DFT results

| Compound | Space group | System | Theory | Remark | Result |
|---|---|---|---|---|---|
| Ru7Ir3 | P-6m2 | - | r²SCAN+rVV10 | - | density of states within about 0.4 eV of the Fermi energy 0.840 states/eV per atom |
| Sc4BiTe2Se | P2/m | W substituting for Bi, 1 in 4 | r²SCAN+SOC | - | density of states within about 0.4 eV of the Fermi energy 0.573 states/eV per atom |
| Ba3Ru2NiO9 | P-3m1 | - | DFT (PBEsol) | not the ground state; doubtful: the moment doesn't fit the electron count, so bands are partly filled on this k-mesh | density of states within about 0.4 eV of the Fermi energy 0.479 states/eV per atom; electron spin polarization in an energy window around E_F 2.73 %; largest atomic spin magnetic moment 1.599 Bohr magnetons |
| ZrTiMoPd intermetallic | F-43m | - | r2SCAN meta-GGA | - | density of states within about 0.4 eV of the Fermi energy 0.555 states/eV per atom |